Simulation summary

When Ni4Ti3Zn (C2/m) is calculated with PBEsol, the density of states within about 0.4 eV of the Fermi energy is 0.972 states/eV per atom. When Zn_Au (next to 2 Si) in Au3Ba2Si (Pmm2) (1 of 12 replaced) is calculated with LDA, the density of states within about 0.4 eV of the Fermi energy is 0.543 states/eV per atom.